Task: estimate the MS-B86bl result for Hf4Pt2In5 [P2/m] ((001) in-plane biaxial strain of -2.25%).
Answer: mean density of states in a window of roughly ±0.4 eV centred on EF 0.525 states/eV per atom

Q: What does rSCAN give for TiIrSi [Pnma] (at 5 gigapascals)?
A: The mean density of states in a window of roughly ±0.4 eV centred on EF is 0.588 states/eV per atom.

Q: What does MN15-L give for Au9In3Bi2Sb [R3] (at 8 gigapascals)?
A: The mean density of states in a window of roughly ±0.4 eV centred on EF is 0.313 states/eV per atom.

Q: What does GGA-PBEsol give for Hg5Mg2Se7 [R-3m]?
A: The mean density of states in a window of roughly ±0.4 eV centred on EF is 0.355 states/eV per atom.

Q: What does HSE06+D3(BJ) give for ordered SnS0.2SeTe0.8 [P3m1] ((0001) in-plane biaxial strain of -2%)?
A: The mean density of states in a window of roughly ±0.4 eV centred on EF is 0.183 states/eV per atom.

Task: estimate the r²SCAN+D3(BJ) result for NbS2 [P63/mmc] (-1% strain applied along the [11-20] axis).
Answer: mean density of states in a window of roughly ±0.4 eV centred on EF 0.569 states/eV per atom, energy relative to the unstrained structure 0.882 meV/atom and uniaxial stress σ (positive in tension) -1.664 GPa

Task: estimate the rev-vdW-DF2 result for ordered HfS0.5Te1.5 [C2/m] ((100) in-plane biaxial strain of +2%).
Answer: mean density of states in a window of roughly ±0.4 eV centred on EF 0.236 states/eV per atom, energy relative to the unstrained structure 5.997 meV/atom and mean in-plane stress σ∥ (positive = tensile) 1.656 GPa

Q: What does r²SCAN give for IrTl2PO8 [Cmmm]?
A: The mean density of states in a window of roughly ±0.4 eV centred on EF is 0.158 states/eV per atom, the spin polarization near the Fermi level is 22.45 % and the maximum local spin moment is 0.870 Bohr magnetons.

Q: What does r²SCAN give for Nb8CuNi3 [C2/m]?
A: The mean density of states in a window of roughly ±0.4 eV centred on EF is 0.769 states/eV per atom, the isotropic shear modulus μ (Hill approximation) is 67.54 GPa, the Young's modulus E in the Hill approximation is 180.8 GPa, the isotropic Poisson ratio (VRH) is 0.338, the longitudinal sound velocity vl (polycrystalline) is 5.609 km/s and the S-wave velocity of the polycrystalline material is 2.773 km/s.

Task: estimate the WC result for TaNb2Mo2W6 [Cm].
Answer: mean density of states in a window of roughly ±0.4 eV centred on EF 0.454 states/eV per atom

Task: estimate the GGA-PBEsol result for SrPdIn [Pnma].
Answer: mean density of states in a window of roughly ±0.4 eV centred on EF 0.516 states/eV per atom

Q: What does HSE give for SiTe2 [Pa-3] (-0.8% strain applied along the [111] axis)?
A: The mean density of states in a window of roughly ±0.4 eV centred on EF is 0.467 states/eV per atom.

Task: estimate the mTASK result for Fe2Pt3Pd7 [C2/m] (applied [010]–[100] shear of +5.4%).
Answer: mean density of states in a window of roughly ±0.4 eV centred on EF 0.722 states/eV per atom, spin polarization near the Fermi level -27.84 % and maximum local spin moment 3.716 Bohr magnetons

Q: What does GGA-PBEsol give for Ba3Sr3Pb2SbGe3 [C2] (-2% biaxial strain in the (010) plane)?
A: The mean density of states in a window of roughly ±0.4 eV centred on EF is 0.536 states/eV per atom, the energy relative to the unstrained structure is 6.495 meV/atom and the mean in-plane stress σ∥ (positive = tensile) is -1.605 GPa.

Q: What does GGA-PBEsol give for Y5Mo2S12 [C2/m]?
A: The mean density of states in a window of roughly ±0.4 eV centred on EF is 0.315 states/eV per atom.

Task: estimate the MS-PBEl result for FeSi5 [I4/mcm] (-3% biaxial strain parallel to (001), zero out-of-plane strain).
Answer: mean density of states in a window of roughly ±0.4 eV centred on EF 0.448 states/eV per atom, energy relative to the unstrained structure 28.92 meV/atom and mean in-plane stress σ∥ (positive = tensile) -12.84 GPa